Computed values

* V2FeB6 (No. 166): DFT-PBE enthalpy of formation -0.56 eV/atom
* MnGeF6 (No. 148): DFT-r2SCAN enthalpy of formation -2.79 eV/atom